First-principles data

When BaSr4Mg (space group P4/mmm) is calculated with r²SCAN, the ρλ is 33.3 ×10⁻¹⁶ Ω m², the ħω_p,min is 1.69 eV, the ω_p,max is 3.08 eV, the ρλ along the most favorable axis is 26.2 ×10⁻¹⁶ Ω m² and the maximum ρλ over the transport axes is 71.8 ×10⁻¹⁶ Ω m².